Computed values

a mean-field microkinetic model on rev-vdW-DF2 (worse than guessing on published processes) run on plasma-free ALD of Mo metal on Mo(110) by successive pulses of Mo(C6H6)(CO)3, HI and H2, doses: 10 Pa for 2 s then 100 Pa for 10 s then 100 Pa for 10 s, with 5 s purges (remark: this model missed its lab check; the model has no sink for the precursor's carbon, so any that stays limits growth; no growth of Mo, with solid MoC favoured; that may be false, as this functional puts deposition too far uphill; the lack of growth may be false, as a ligand can't leave in the model) finished: net Mo atom uptake per ALD cycle at 100 °C = 0.00 atoms/nm²